First-principles data

Task: estimate the PBEsol result for trippkeite CuAs2O4 (remark: the highest of several in any direction).
Answer: ωLO(Γ) 735 cm-1